First-principles data

Au4Ag5 (I4/mmm)
functional: GGA-PBEsol
ΔEf: -0.05 eV atom⁻¹

Ti3Ta (Imm2)
functional: r2SCAN+D3(BJ)-ATM+SOC
remark: doubtful: it includes the strain energy of another functional's geometry
ΔEf: 0.06 eV atom⁻¹

Co6Mg3AlSi2 (Immm)
functional: MS0
ΔEf: -0.29 eV atom⁻¹

RuRh3Co2 (P3m1)
functional: MACE-MPA-0 (machine-learned potential)
ΔEf: 0.07 eV atom⁻¹